With r2SCAN, we obtain for iron on the silicon site in zincblende GeSi (remark: this charge state isn't settled) a nearest-neighbour distance d_NN of Fe (neighbour: Ge), charge -1 of 2.35 Å, a Fe off-site displacement, q = -1 of 0.02 Å, a nearest-neighbour distance d_NN of Fe (neighbour: Ge), charge -2 of 2.34 Å and a Fe off-site displacement, q = -2 of 0.09 Å.